DFT results

hexagonal V<sub>4</sub>InC<sub>2</sub>P [P-6m2]; r2SCAN; colour CIELAB (L*): 77; colour CIELAB (a*): 0.00; colour CIELAB (b*): 3; colour CIELAB (C*): 3
orthorhombic CaSc<sub>4</sub>Sb<sub>5</sub> [Immm]; r²SCAN+rVV10; colour CIELAB (L*): 70; colour CIELAB (a*): 0.00; colour CIELAB (b*): -2; colour CIELAB (C*): 2
monoclinic Pt<sub>2</sub>Zn<sub>3</sub> [C2/m]; r2SCAN; colour CIELAB (L*): 78; colour CIELAB (a*): -1; colour CIELAB (b*): 5; colour CIELAB (C*): 5
orthorhombic Sc<sub>2</sub>Rh<sub>5</sub>Sn [Pbam]; r2SCAN; colour CIELAB (L*): 79; colour CIELAB (a*): -2; colour CIELAB (b*): -1; colour CIELAB (C*): 2
tetragonal Au<sub>2</sub>PdAl [P4/mmm]; r2SCAN; colour CIELAB (L*): 76; colour CIELAB (a*): 0.00; colour CIELAB (b*): 0.00; colour CIELAB (C*): 0.00
cubic SrLaAuIn [F-43m]; r2SCAN; colour CIELAB (L*): 84; colour CIELAB (a*): -8; colour CIELAB (b*): 11; colour CIELAB (C*): 14
MgIr3Ga2 [P4/mmm]; r2SCAN; colour CIELAB (L*): 74; colour CIELAB (a*): 0.00; colour CIELAB (b*): 1; colour CIELAB (C*): 1
orthorhombic Mg<sub>2</sub>NiRuAs<sub>2</sub> [Ibam]; r2SCAN; colour CIELAB (L*): 65; colour CIELAB (a*): 2; colour CIELAB (b*): -5; colour CIELAB (C*): 5
tetragonal Pt<sub>7</sub>InGe<sub>2</sub>Bi<sub>2</sub> [I4/mmm]; r2SCAN; colour CIELAB (L*): 83; colour CIELAB (a*): -3; colour CIELAB (b*): 1; colour CIELAB (C*): 3
orthorhombic BaPd [Pnma]; r2SCAN; colour CIELAB (L*): 70; colour CIELAB (a*): 0.00; colour CIELAB (b*): 0.00; colour CIELAB (C*): 1
orthorhombic Ca<sub>3</sub>Ni<sub>4</sub>P<sub>4</sub> [Immm]; r2SCAN; colour CIELAB (L*): 72; colour CIELAB (a*): -1; colour CIELAB (b*): 8; colour CIELAB (C*): 8
tetragonal Cu<sub>12</sub>AuGa<sub>3</sub> [P4/mmm]; r2SCAN; colour CIELAB (L*): 87; colour CIELAB (a*): 1; colour CIELAB (b*): 10; colour CIELAB (C*): 10
SrPdBi [I41md]; r²SCAN+rVV10; colour CIELAB (L*): 71; colour CIELAB (a*): 3; colour CIELAB (b*): 3; colour CIELAB (C*): 4
tetragonal NpSi<sub>2</sub> [I4<sub>1</sub>/amd]; r2SCAN; colour CIELAB (L*): 78; colour CIELAB (a*): 2; colour CIELAB (b*): 2; colour CIELAB (C*): 3
CaScAu4Al2 [R-3m]; r2SCAN; colour CIELAB (L*): 82; colour CIELAB (a*): 4; colour CIELAB (b*): 8; colour CIELAB (C*): 9
tetragonal SrMg<sub>4</sub>Sn<sub>2</sub> [P4<sub>2</sub>/mnm]; r2SCAN; colour CIELAB (L*): 82; colour CIELAB (a*): -3; colour CIELAB (b*): -1; colour CIELAB (C*): 3
cubic PbTcO<sub>3</sub> [Fd-3m]; r2SCAN; colour CIELAB (L*): 51; colour CIELAB (a*): 5; colour CIELAB (b*): -13; colour CIELAB (C*): 14
trigonal Ti<sub>4</sub>Fe<sub>3</sub>Co<sub>2</sub> [P-3m1]; r2SCAN; colour CIELAB (L*): 77; colour CIELAB (a*): 0.00; colour CIELAB (b*): -1; colour CIELAB (C*): 1
DyCo2Si2 [I4/mmm]; r2SCAN; colour CIELAB (L*): 71; colour CIELAB (a*): 5; colour CIELAB (b*): 2; colour CIELAB (C*): 6
Pt3In8Ga [Pm-3m]; r2SCAN; colour CIELAB (L*): 84; colour CIELAB (a*): -4; colour CIELAB (b*): -1; colour CIELAB (C*): 4
HfBi [Pmmn]; r²SCAN+rVV10; colour CIELAB (L*): 74; colour CIELAB (a*): 0.00; colour CIELAB (b*): 1; colour CIELAB (C*): 1
tetragonal Y<sub>2</sub>TiRh<sub>4</sub>P<sub>3</sub> [P-4m2]; r2SCAN; colour CIELAB (L*): 75; colour CIELAB (a*): -3; colour CIELAB (b*): 1; colour CIELAB (C*): 3
hexagonal Ac<sub>2</sub>Mg<sub>6</sub>Si<sub>3</sub> [P-62m]; r2SCAN; colour CIELAB (L*): 82; colour CIELAB (a*): -1; colour CIELAB (b*): 4; colour CIELAB (C*): 4
Sr2RhIrSi2 [P-4m2]; r²SCAN+rVV10; colour CIELAB (L*): 71; colour CIELAB (a*): 1; colour CIELAB (b*): 12; colour CIELAB (C*): 12